Simulation summary

Crystal, Case, Method, Remark, Shift of the electron barrier (doped less clean) [eV]
N in place of Si at the interface of Sc3Si5(11-20) on Si(001), 1.12×10¹⁴ per cm², hybrid DFT (HSE06), another sort of site lies lower; a coarse k-mesh; an idealized interface; the same calculation in r2SCAN failed its lab check, 0.05